DFT results

| Compound | Case | Functional | Remark | Contribution of the assigned motion to the band [%] |
|---|---|---|---|---|
| amorphous SiO₂ with a surface OH density of 4.1 nm⁻² | band of the rock of CH3 bonded to C (mixed with the skeletal bend at N bonded to two C and Hf; skeletal bend at Hf bonded to three N and O; the 3rd highest in wavenumber of 3 such; one mode per cell) at the reacting site before the step O-H* + O-Hf(NEtMe)3* → (O)2Hf(NEtMe)2* + HNEtMe (earlier: Hf(NEtMe)4 binds at O-H and loses NEtMe as HNEtMe), cell covering 1.5 square nanometres | r²SCAN+rVV10 | one small patch, and a learned potential made the glass | 31 |
| H–Si(100)(2×1) with one Si–H bond per dimer atom | band of the bend of CH bonded to two C and Ru (mixed with the C-C stretch of CH bonded to two C and Ru; the 4th highest in wavenumber of 6 such; 2 modes per cell) at the reacting site after the step Si-H* + RuCp2 → Si-Ru(C5H5)* + CpH, cell covering 1.2 square nanometres | r²SCAN+rVV10 | the product may have lower forms | 54 |
| NH₂/NH-terminated β-Si₃N₄(0001) (6.0 NH₂ nm⁻², 6.0 NH nm⁻²) | band of the wag of NH2 bonded to Hf and Si (one mode per cell) at the reacting site after the step N-H* + Hf(NEtMe)4 → N-Hf(NEtMe)3* + HNEtMe, cell covering 1.5 square nanometres | r²SCAN+rVV10 | the product may have lower forms | 76 |